Computed values

HgTl2Te2 (P2_1/m) by AM05 (remark: doubtful: it includes the strain energy of another functional's geometry) => formation enthalpy -0.10 eV/atom
elpasolite LuNaCs2Br6 by N12 => formation enthalpy -1.76 eV/atom
AlHfS (P4/nmm) by r2SCAN meta-GGA => formation enthalpy -1.02 eV/atom
Zn4SSe2Te (P-4m2) by HSE06 hybrid DFT => formation enthalpy -0.81 eV/atom
Cu4IrTa (F-43m) by DFT (PBEsol) => formation enthalpy -0.15 eV/atom
AlAgZr (P-6m2) by SOGGA => formation enthalpy -0.33 eV/atom
AgLiTe (F-43m) by r2SCAN meta-GGA => formation enthalpy -0.65 eV/atom
Ba2SbH (P4/nmm) by DFT-LDA => formation enthalpy -1.00 eV/atom
ZrTa3Cr8 (P-4m2) by DFT-LDA (remark: doubtful: it includes the strain energy of another functional's geometry) => formation enthalpy -0.07 eV/atom
Mg5Ag (P-62m) by MACE-MPA-0 (machine-learned potential) => formation enthalpy -0.07 eV/atom
In3P2As (C222) by PET-OMAD-S+D3(BJ) (machine-learned potential) => formation enthalpy -0.14 eV/atom
ZnPtBa (P-6m2) by DFT-LDA => formation enthalpy -0.63 eV/atom
PtWS3Te (P3m1) by DFT (PBEsol) (remark: doubtful: it includes the strain energy of another functional's geometry) => formation enthalpy -0.35 eV/atom
SrCaLi2HfSe5 (Cm) by MACE-MPA-0+D3(BJ) (machine-learned potential) => formation enthalpy -1.65 eV/atom
SnCSi3 (Cm) by PET-OMAD-S (machine-learned potential) => formation enthalpy 0.28 eV/atom
Al6PSb5 (Pmm2) by DFT (PBEsol) => formation enthalpy -0.17 eV/atom